Calculated properties

| formula | system | functional | remark | (+1/0) charge transition level above the Si VBM [eV] |
|---|---|---|---|---|
| Si4O5N2/Si(001) | Si dangling bond (backed by three Si, a model of the Pb1 centre) with Al in place of the Si near the interface, 1.1 Å deep in Si, measured from interface 2 | r²SCAN | one site in one model; one charge is only metastable; the same calculation in HSE06 missed its lab check | -0.30 |